With GGA-PBE, we obtain for niobium monoarsenide (I41md) a GH of 77.59 GPa, a Hill Young's modulus EH of 200.2 GPa, a c11 of 262.4 GPa, a c12 of 131.4 GPa, a c13 of 113.5 GPa and a c33 of 206.9 GPa.
With r²SCAN, we obtain for Pb2HgS2Te (P3m1) a GH of 7.62 GPa, a Hill Young's modulus EH of 20.92 GPa, a c11 of 62.85 GPa, a c12 of 51.16 GPa, a c13 of 7.90 GPa and a c33 of 28.84 GPa.
With SevenNet-l3i5 (machine-learned potential), we obtain for PtLiSi (F-43m) a GH of 11.59 GPa, a Hill Young's modulus EH of 33.58 GPa, a c11 of 120.2 GPa, a c12 of 103.3 GPa, a c44 of 14.33 GPa and a Voigt-Reuss-Hill Poisson ratio ν_VRH of 0.449.
Calculations on Na2WS4 (sodium tungsten sulfide) (Fd-3m) with PET-MAD-S 1.6 (machine-learned potential) yield a GH of 15.16 GPa, a Hill Young's modulus EH of 39.01 GPa, a c11 of 59.05 GPa, a c12 of 16.09 GPa and a c44 of 11.97 GPa.
Calculations on LaCuHf2O6 (lanthanum copper hafnium oxide) (P4/mmm) with GGA-PBE yield a GH of 53.81 GPa, a Hill Young's modulus EH of 145.8 GPa, a c11 of 308.0 GPa, a c12 of 65.52 GPa and a c13 of 110.8 GPa.
Calculations on MoPd2NiGe2 (molybdenum palladium nickel germanide) (P-4m2) with MACE-MPA-0 (machine-learned potential) yield a GH of 25.98 GPa, a Hill Young's modulus EH of 73.58 GPa, a c11 of 163.1 GPa, a c12 of 142.7 GPa, a c13 of 121.7 GPa and a c33 of 228.9 GPa.
With PET-OMat-S (machine-learned potential), we obtain for Cd3GaN (cadmium gallium nitride) (Pm-3m) a GH of 9.48 GPa, a Hill Young's modulus EH of 27.12 GPa, a c11 of 76.24 GPa, a c12 of 57.99 GPa, a c44 of 9.73 GPa and a Voigt-Reuss-Hill Poisson ratio ν_VRH of 0.429.
With MACE-MPA-0 (machine-learned potential), we obtain for Hf6AlSiC4 (P-6m2) a GH of 122.5 GPa, a Hill Young's modulus EH of 301.8 GPa, a c11 of 351.7 GPa, a c12 of 104.6 GPa, a c13 of 108.6 GPa and a c33 of 339.9 GPa.